Tl2TcF6 in P-3m1, Cd substituting for Tl, 1 in 6 by r2SCAN meta-GGA (remark: doubtful: the result may have an error that comes from the set-up or the analysis) => average of the 12 shortest interatomic distances from the doping site 2.790 Å
K4Ru2OCl10 in I4/mmm, Ca substituting for K (12-fold site), 12.5% Ca by GGA-PBEsol (remark: doubtful: the result may have an error that comes from the set-up or the analysis) => average of the 12 shortest interatomic distances from the doping site 3.333 Å
cubic perovskite SrFeO3 in Pm-3m, Mg substituting for Sr, 1 in 7 by r2SCAN meta-GGA (remark: doubtful: the result may have an error that comes from the set-up or the analysis) => average of the 12 shortest interatomic distances from the doping site 2.647 Å
cubic Ti3Sn in No. 221, Si_Ti defect, 1 out of 24 by r2SCAN meta-GGA => average of the 12 shortest interatomic distances from the doping site 2.885 Å, relative variation of the volume per atom -0.787 %